{"compound": "Zr2SSe2Te", "system": "sheet", "method": "r2SCAN", "lattice constant a [Å]": 3.837, "lattice constant b [Å]": 6.638, "mean distance to the nearest neighbour [Å]": 2.663, "height between the outermost atoms [Å]": 3.385, "mean distance from Zr to its 6 nearest neighbours [Å]": 2.721}
{"compound": "AgCuIn4", "system": "(100) surface slab, ≈10-Å-thick layer", "method": "PBEsol", "lattice constant a [Å]": 5.347, "lattice constant b [Å]": 6.773, "mean distance to the nearest neighbour [Å]": 2.720, "height between the outermost atoms [Å]": 8.711}